Simulation summary

Calculations on an O atom (bonded to 2 Ga and 1 Zn at 1.81 to 2.11 Å) in In-Ga-Zn oxide (amorphous, 2:3:1 metal atomic ratio) (quenched structure 3, no defects) with HSE06 on r²SCAN geometries (remark: such values missed their lab check; a learned potential made the glass) yield a ¹⁷O NMR quadrupolar coupling parameter C_Q of -4.36 MHz.
With HSE06 on r²SCAN geometries, we obtain for an O atom (bonded to 2 Ga and 1 Zn; 2.63 Å from the defect) (the higher in coupling of 2 such) at an O vacancy with one H 3.7 Å away (charge -1; as H on metal; the missing O was bonded to 2 Ga and 1 Zn; the metals nearest to the vacant site are Zn at 1.4 Å, In at 1.9 Å, Zn at 2.3 Å, Ga at 3.0 Å and Zn at 3.3 Å) in In-Ga-Zn oxide (amorphous, 1:1:2 metal atomic ratio) (remark: such values missed their lab check; a learned potential made the glass; metals trap two of the electrons, and in HSE06 such forms are almost never as stable as charge +1) a ¹⁷O NMR quadrupolar coupling parameter C_Q of 6.33 MHz.